crystal  symmetry  theory  remark  mixing energy relative to CsRbAg6Te4 and CsRbAg6S4 in the C2/m structure [meV/atom]
ordered Cs0.5Rb0.5Ag3TeS  Cm, monoclinic  LAK  doubtful: it includes the strain energy of another functional's geometry  5.676